Calculated properties

YTiNi (space group Pnma)
functional: DFT (PBEsol)
density of states within about 0.4 eV of the Fermi level: 1.049 states/eV per atom
shear modulus (Hill average): 24.83 GPa
Young's modulus (Hill average): 68.49 GPa
Poisson's ratio (Hill average): 0.379
longitudinal speed of sound in a polycrystal: 4.658 km/s
transverse speed of sound in a polycrystal: 2.056 km/s

Ruddlesden–Popper Sr3V2O7, under uniaxial strain of +3.6% in the [100] direction, other dimensions fixed
functional: DFT (PBEsol)
density of states within about 0.4 eV of the Fermi level: 0.331 states/eV per atom
spin polarisation near the Fermi level: 4.05 %
largest spin moment on one atom: 0.082 μB

Zr4Ir4FeCoNi2Al4 (space group I-42m, no. 121), (001) biaxial strain, ε = +1.5%
functional: DFT (PBEsol)
density of states within about 0.4 eV of the Fermi level: 0.534 states/eV per atom
spin polarisation near the Fermi level: 17.76 %
energy relative to the unstrained cell: 2.655 meV/atom
mean in-plane stress, positive in tension: 2.181 GPa

TiNbW2Al12 (space group Pmmm, no. 47), [100] axis strained uniaxially by +1.5%
functional: HSE06 hybrid DFT
density of states within about 0.4 eV of the Fermi level: 0.247 states/eV per atom

Nb3WFe2 (space group P4/mmm, no. 123), antiferromagnetic order between adjacent (100) planes
functional: SCAN
density of states within about 0.4 eV of the Fermi level: 0.833 states/eV per atom
largest spin moment on one atom: 1.605 μB

Ni3AgCu4In4 (space group P3m1, no. 156)
functional: r²SCAN-L
density of states within about 0.4 eV of the Fermi level: 0.448 states/eV per atom

Y2SbTe (space group Fd-3m, no. 227)
functional: DFT (PBEsol)
density of states within about 0.4 eV of the Fermi level: 0.391 states/eV per atom

CGe8Si3 (space group P3m1, no. 156)
functional: DFT-LDA
density of states within about 0.4 eV of the Fermi level: 0.106 states/eV per atom